Simulation summary

A surface O atom (bonded to 3 Ru, and to Al of the adsorbate; 0.2 Å above the adsorbate-free surface's top heavy atom) beside intact adsorbed AlHMe2 on Ru(0001), with a quarter layer of O in hcp hollows (2×2) (coverage 0.99 per nm²) was studied in r2SCAN on r2SCAN+rVV10 geometries (remark: partly dissociated, with a bond stretched by over 18%; at best metastable, as a reacted form is lower), where its Bader charge of O (ground state) equals -1.18 e and its Bader charge of O (with the core hole, counting its charge) equals -0.82 e.